DFT results

At the ωB97X-D3(BJ) level, the vapor-phase ligand metathesis of In(CH₃)₃ with SiCl₄ giving In(CH₃)₂Cl and SiCl₃CH₃ shows a length of the new indium–chlorine bond in the first reaction product of 2.36 Å, a BO_Mayer(In–Cl) of the new bond in product 1 of 0.92, a partial atomic charge (Hirshfeld) on In in product 1 of 0.62 e, a r_Si–C (new bond in product 2) of 1.84 Å, a Mayer bond index for the Si-C bond formed in the second product of 1.18 and a Hirshfeld charge on Si in the second product of 0.36 e.

According to ωB97X-D3(BJ), gaseous InCl(OH2) (name: aquachloroindium) has an interatomic distance d(In-Cl) of 2.467 Å, an interatomic distance d(In-O) of 2.678 Å and a chlorine–indium–oxygen angle of 73 deg.

According to ωB97X-D3(BJ), gaseous InCl(OMe)⁺ (singlet, cation of: chloro(methoxo)indium) has an interatomic distance d(In-Cl) of 2.197 Å, an interatomic distance d(In-O) of 1.881 Å and a chlorine–indium–oxygen angle of 173 deg.

According to ωB97X-D3(BJ), gaseous InCl3(py)⁻ (doublet, anion of: trichloro(pyridine)indium) has a centre-to-ligand In–Cl distance of 2.365 Å, an interatomic distance d(In-N) of 2.087 Å, a smallest angle subtended at indium by two bonded chlorine atoms of 109 deg, a largest ∠Cl–In–Cl of 113 deg, a smallest Cl–In–N bond angle of 107 deg and a largest angle subtended at In by Cl and N of 112 deg.

According to ωB97X-D3(BJ), the gas-phase conversion of InCl₃ to In(SiH₃)Cl₂ via silylation by Si₂H₆ with release of SiH₃Cl has a length of the reacting In–Cl bond in the first reactant of 2.28 Å, a Mayer bond index for the In-Cl bond that reacts in the first reactant of 1.06, a Hirshfeld stockholder charge of the first reactant's indium atom of 0.67 e, a reactive silicon–silicon bond length in the second reactant of 2.33 Å, a MBO of the reacting Si–Si bond in reactant 2 of 0.95 and a net atomic charge of the reacting Si in reactant 2 by Hirshfeld partitioning of 0.2 e.

According to ωB97X-D3(BJ), gaseous InCl3(PH3) (name: trichloro(phosphine)indium) has a centre-to-ligand In–Cl distance of 2.319 Å, an interatomic distance d(In-P) of 2.645 Å, a bond angle ∠(Cl–In–Cl) of 118 deg and a chlorine–indium–phosphorus angle of 99 deg.